r²SCAN gives cubic Y₂O₃ a density of 5.02 g/cm³, an energy above competing phases of -550 meV/atom and a cohesive energy of 7.22 eV/atom. In experiments on Y2O3 (Ia-3), the density is 5.03 g/cm³ (bcc) and the cohesive energy is 7.257 eV per atom (heats of formation).